r2SCAN run on La2Rh3AuGe4 (space group P-4m2) finished: mean Bader effective charge QB of La = 1.60 e, mean Bader effective charge QB of Rh = -0.82 e, mean Bader effective charge QB of Au = -0.77 e, mean Bader effective charge QB of Ge = 0.01 e
r²SCAN+rVV10 run on C18H22N4O8 (space group P-1) finished: mean Bader effective charge QB of C = 0.32 e, mean Bader effective charge QB of H = 0.32 e, mean Bader effective charge QB of O = -1.10 e, mean Bader effective charge QB of N = -1.02 e
r2SCAN run on Y3AlTiS7 (space group P63) finished: mean Bader effective charge QB of Y = 2.03 e, mean Bader effective charge QB of Al = 2.36 e, mean Bader effective charge QB of Ti = 1.45 e, mean Bader effective charge QB of S = -1.41 e
r2SCAN run on AgCrS2 (space group R-3m) finished: mean Bader effective charge QB of Ag = 0.35 e, mean Bader effective charge QB of Cr = 1.42 e, mean Bader effective charge QB of S = -0.88 e
r2SCAN run on MgNiB4 (space group Cmmm) finished: mean Bader effective charge QB of Mg = 1.72 e, mean Bader effective charge QB of Ni = 0.25 e, mean Bader effective charge QB of B = -0.49 e
r2SCAN run on Na2CdPtO4 (space group P2/m) finished: mean Bader effective charge QB of Na = 0.87 e, mean Bader effective charge QB of Cd = 1.21 e, mean Bader effective charge QB of Pt = 1.50 e, mean Bader effective charge QB of O = -1.12 e
r2SCAN run on Y4MgAl3 (space group P4/mmm) finished: mean Bader effective charge QB of Y = 1.28 e, mean Bader effective charge QB of Mg = 0.56 e, mean Bader effective charge QB of Al = -1.90 e
r2SCAN run on CaPdAlSi2 (space group I-4m2) finished: mean Bader effective charge QB of Ca = 1.37 e, mean Bader effective charge QB of Pd = -0.98 e, mean Bader effective charge QB of Al = 1.87 e, mean Bader effective charge QB of Si = -1.13 e
r2SCAN run on Ga2Al3O8 (space group C2/m) finished: mean Bader effective charge QB of Ga = 1.97 e, mean Bader effective charge QB of Al = 2.59 e, mean Bader effective charge QB of O = -1.46 e
r²SCAN+U+rVV10 run on Rb4CrBr6 (space group P4/mnc) finished: mean Bader effective charge QB of Rb = 0.84 e, mean Bader effective charge QB of Cr = 1.28 e, mean Bader effective charge QB of Br = -0.77 e
r²SCAN+rVV10 run on BaPdSnSb (space group Cmcm) finished: mean Bader effective charge QB of Ba = 1.27 e, mean Bader effective charge QB of Pd = -0.85 e, mean Bader effective charge QB of Sn = 0.18 e, mean Bader effective charge QB of Sb = -0.59 e
r²SCAN+U run on Sr3Ca5Mn8O23 (space group Pm) finished: mean Bader effective charge QB of Sr = 1.61 e, mean Bader effective charge QB of Ca = 1.61 e, mean Bader effective charge QB of Mn = 1.94 e, mean Bader effective charge QB of O = -1.24 e
r2SCAN run on Pd2V3TeS6 (space group P-62m) finished: mean Bader effective charge QB of Pd = 0.16 e, mean Bader effective charge QB of V = 1.40 e, mean Bader effective charge QB of Te = 0.41 e, mean Bader effective charge QB of S = -0.82 e
r²SCAN+U+rVV10 run on K3NaFeCl6 (space group C2/m) finished: mean Bader effective charge QB of K = 0.87 e, mean Bader effective charge QB of Na = 0.88 e, mean Bader effective charge QB of Fe = 1.34 e, mean Bader effective charge QB of Cl = -0.80 e
r²SCAN+rVV10 run on La3CoBi (space group Cmmm) finished: mean Bader effective charge QB of La = 1.01 e, mean Bader effective charge QB of Co = -1.38 e, mean Bader effective charge QB of Bi = -1.65 e
r2SCAN run on MgPd2Pt (space group Fm-3m) finished: mean Bader effective charge QB of Mg = 1.62 e, mean Bader effective charge QB of Pd = -0.51 e, mean Bader effective charge QB of Pt = -0.61 e